Simulation summary

Fe7Co in #139 | DFT (PBEsol) | transverse speed of sound in a polycrystal 3.426 km/s | elastic Debye temperature 512.5 K